Computed values

| Compound | Space group | System | Theory | Remark | Result |
|---|---|---|---|---|---|
| amorphous form of InGaZnO4 | - | In atom (with a share of the trapped electrons; neighbours O at 2.06, 2.14 and 2.25 Å; nearest metal Ga at 2.68 Å; 2.27 Å from the defect) at an O vacancy (charge 0; the missing O was bonded to 1 In, 1 Ga and 2 Zn; nearest metals Ga at 1.8 Å, In at 2.3 Å, Zn at 2.5 Å, Zn at 2.5 Å and Zn at 3.2 Å) | r2SCAN ΔSCF | not checked against measurements; a learned potential made the glass | core-level In 3d binding-energy shift (relative to its element's mean in the defect-free film) 0.08 eV |
| α-quartz SiO2 | P3_221 | nearest-neighbor H_{i}–Ga_{Si} pair, charge -1, spin 1/2, about C1 symmetry, nucleus: Si with 4 O at 1.57 to 1.63 Å, 3.23 Å from the atom with the most spin | HSE | this charge is never the stable one | net spin on the atom (in its Voronoi cell) 0.006 electrons; net s spin on the atom (in its PAW sphere) 0.002 electrons; net p spin on the atom (in its PAW sphere) 0.003 electrons; net d spin on the atom (in its PAW sphere) 0.002 electrons |